First-principles data

Calculations on C7H8Se in P21, monoclinic (under 0.5 GPa pressure) with HSE06+D3(BJ) yield a computed Eg (direct) of 4.130 eV.
With hybrid DFT (HSE06), we obtain for CaHfN2 in I41/amd (on the lattice of CaTiN2) a computed Eg (direct) of 0.603 eV.
Calculations on C8H6N2O2S4 in P-1, triclinic (under 4 GPa pressure) with HSE06+D3 yield a computed Eg (direct) of 1.541 eV.
Calculations on Zr3TiO8 in P-43m (at 5 GPa) with DFT (r2SCAN) yield a computed Eg (direct) of 3.938 eV.